First-principles data

MgGeP2 in P-4m2
functional: PBEsol on HSE06 bands + SOC
remark: doubtful
hole mobility at 300 K (along c): 40.30 cm²/(V s)

monoclinic Cu2GeS3, +1% biaxial strain in the (010) plane
functional: GGA-PBEsol
energy relative to the unstrained cell: 1.711 meV/atom
mean in-plane stress, positive in tension: 1.515 GPa

AlSbO4 in I-4
functional: GGA-PBEsol
lowest optical phonon at the zone centre (negative if imaginary): 121.6 cm⁻¹

Sr4Sb2O in I4mm, -2% uniaxial strain along [001]
functional: GGA-PBEsol
energy relative to the unstrained cell: 1.700 meV/atom
uniaxial stress, positive in tension: -1.058 GPa

double perovskite Ba2ScNbO6 in Fm-3m
functional: RS-DDH
calculated smallest direct gap: 4.719 eV

Ni2PdSn in P63/mmc
functional: PET-OMat-S (machine-learned potential)
shear modulus (Hill average): 23.70 GPa
Young's modulus (Hill average): 67.39 GPa
elastic constant C11: 188.3 GPa
elastic constant C12: 169.6 GPa
elastic constant C13: 83.56 GPa
elastic constant C33: 242.3 GPa

NiCu4 in I4/m, +1.2% biaxial strain in the (001) plane
functional: HSE03
density of states within about 0.2 eV of the Fermi level: 0.310 states/eV per atom
energy relative to the unstrained cell: 1.511 meV/atom
mean in-plane stress, positive in tension: 1.742 GPa

LaInO3 in P63/mmc, +2.4% biaxial strain in the (0001) plane
functional: M06
calculated band gap: 3.9 eV